First-principles data

## Cu6Ta7 (R-3m, No. 166), +1.5% (0001) biaxial strain
rMGGAC results
DOS within ~0.4 eV of E_F: 0.753 states/eV per atom

## WMg3N4 (C2/m, No. 12), -0.5% (001) biaxial strain
DFT-HSE06 results
theoretical smallest valence-to-conduction band gap at the same k-point: 3.679 eV
directional harmonic mean hole mass ⟨1/m_h*⟩⁻¹: 0.767 m0
ΔE vs. the undeformed cell: 0.311 meV/atom
mean in-plane stress σ_∥ (positive = tensile): -0.676 GPa

## BiCu2TlCl6 (R-3, No. 148)
DFT-r2SCAN results
remark: doubtful
cell parameter along the c axis: 21.46 Å

## Ti4MoIr3 (I4/mmm)
DFT-r2SCAN results
bulk elastic modulus: 232 GPa